Calculated properties

LiRhSe2 (P-3m1), neutral Ar_{i}, 36-atom cell | DFT (r2SCAN) (remark: doubtful) | refractive index n (λ = 589 nm): 3.771 | extinction coefficient k at 193 nm: 1.573
NbVMo2Pt8 (Fmmm) | DFT (PBEsol) (remark: doubtful: two programs disagree under PBEsol) | refractive index n (λ = 589 nm): 4.988 | extinction coefficient k at 589 nm: 4.159
Nb5Ru (Cmmm) | DFT (PBEsol) (remark: doubtful: two programs disagree under PBEsol) | refractive index n (λ = 589 nm): 2.948
Au2CuAgS8 (P2) | DFT (PBEsol) (remark: doubtful: two programs disagree under PBEsol) | refractive index n (λ = 589 nm): 2.712
In2AlAsSb2 (P1) | TASK (remark: doubtful) | refractive index n (λ = 589 nm): 3.710
ordered In0.5Al0.5Ag3 (P4/mmm) | DFT (PBEsol) (remark: doubtful) | refractive index n (λ = 589 nm): 1.129
RbCsAu4As2 (F222) | DFT (PBEsol) (remark: doubtful) | refractive index n (λ = 589 nm): 2.797
ZrVN2 (P4/mmm) | DFT (PBEsol) | refractive index n (λ = 589 nm): 1.137 | refractive index n (λ = 193 nm): 2.405 | extinction coefficient k at 193 nm: 1.645
Se2O (C2) | rev-vdW-DF2 (remark: doubtful) | refractive index n (λ = 589 nm): 4.282
Cu2NiIn (Cmcm) | DFT (r2SCAN) | refractive index n (λ = 589 nm): 2.504 | refractive index n (λ = 193 nm): 1.218 | extinction coefficient k at 193 nm: 1.876
ordered Mg0.25Cd1.75Si (P-43m) | MS-PBEl (remark: doubtful) | refractive index n (λ = 589 nm): 4.300 | extinction coefficient k at 589 nm: 3.521 | refractive index n (λ = 193 nm): 0.487
Sc4NiPt3Cu4Sn4 (P-43m) | DFT (r2SCAN) (remark: doubtful) | refractive index n (λ = 589 nm): 2.732
Ag2SbAsSe2 (Pmn2_1) | MN15-L (remark: doubtful) | refractive index n (λ = 589 nm): 3.445
Sc2MnMoO6 (R3) | DFT (PBEsol) (remark: doubtful) | refractive index n (λ = 589 nm): 1.349 | refractive index n (λ = 193 nm): 2.373
V12Cr2FeRu (I4/mmm) | DFT (PBEsol) (remark: doubtful: two programs disagree under PBEsol) | refractive index n (λ = 589 nm): 3.680 | extinction coefficient k at 589 nm: 4.232 | refractive index n (λ = 193 nm): 0.816 | extinction coefficient k at 193 nm: 2.385
Sc4Ni3PtCu4Sn4 (P-43m) | DFT (r2SCAN) (remark: doubtful) | refractive index n (λ = 589 nm): 2.870
Ni7AgAu4In4 (P-43m) | DFT (r2SCAN) (remark: doubtful) | refractive index n (λ = 589 nm): 2.343 | refractive index n (λ = 193 nm): 1.393
Heusler TiFe2Sn | DFT (r2SCAN) (remark: doubtful: two programs disagree under PBEsol) | refractive index n (λ = 589 nm): 5.271 | extinction coefficient k at 589 nm: 3.744 | extinction coefficient k at 193 nm: 1.775
AgAsSe (Pnma) | mBJ (remark: doubtful) | refractive index n (λ = 589 nm): 3.226
YCu4AlGa (I-4m2) | DFT (r2SCAN) (remark: doubtful) | refractive index n (λ = 589 nm): 3.301 | extinction coefficient k at 589 nm: 3.097
D019 Ni3In | DFT (r2SCAN) | refractive index n (λ = 589 nm): 2.196 | refractive index n (λ = 193 nm): 1.345 | extinction coefficient k at 193 nm: 1.849
ZnO, Zr_{Zn}, 1 in 18 | DFT (r2SCAN) | refractive index n (λ = 589 nm): 1.231 | extinction coefficient k at 589 nm: 0.110 | refractive index n (λ = 193 nm): 2.056 | extinction coefficient k at 193 nm: 0.656
Sc4C3 (I-43d), W_{Sc}, 1 in 16 | TASK (remark: doubtful) | refractive index n (λ = 589 nm): 4.136